| Crystal | Space group | Case | Theory | Remark | Lowest stable charge [e] |
|---|---|---|---|---|---|
| monoclinic HfO2 | P21/c | Sc_Hf-La_Hf | hybrid DFT (HSE06) | shallow levels aren't counted | -2 |
| zinc-blende SiGe | F-43m | Sn on Ge's site next to a vacancy of Ge, an ordered alloy | hybrid DFT (HSE06) | Sn_Ge–v_Ge(-2) can rearrange into a lower defect; shallow levels aren't counted | -2 |
| monoclinic ZrO2 | P21/c | Sr on Zr's site next to a vacancy of O | hybrid DFT (HSE06) | shallow levels aren't counted | -2 |
| quartz (SiO2) | P3221 | B_Si-Al_Si | hybrid DFT (HSE06) | shallow levels aren't counted | -2 |
| wurtzite GaN | - | Mg_Ga-Be_Ga | hybrid DFT (HSE06) | shallow levels aren't counted | -2 |
| HfZrO4 | Pc | Sr_Hf-Al_Hf, an ordered alloy | hybrid DFT (HSE06) | shallow levels aren't counted | -3 |
| monoclinic Ga2O3 | - | F_O-C_O | hybrid DFT (HSE06) | shallow levels aren't counted | -1 |